First-principles data

formula & space group & method & unscreened plasma energy of the conduction electrons [eV] & minimum principal-axis bare plasma energy ħω_p,min [eV] & lowest-energy plasmon [eV] & plasmonic quality factor −ε$_1$/ε$_2$ at 633 nm & solar absorptance of an opaque sample [%] & visible light transmittance of a 10 nm film [%] \\
\hline
CuInGa intermetallic & P4$_2$/mmc & DFT (r2SCAN) & 8.50 & 8.36 & 12.96 & 0.61 & 21 & 14 \\